Calculated properties

With HSE06, we obtain for O-deficient site (V_O) with added N close to the a-Al$_2$O$_3$/a-InGaZnO$_4$ interface (2.0 Å into the a-Al$_2$O$_3$ from interface 2) (remark: one site in one model; its depth differs with its charge; this method missed its lab check) a one third of the trace of the 14N hyperfine tensor A, atom with the most spin, charge state +2 of 41.0 MHz.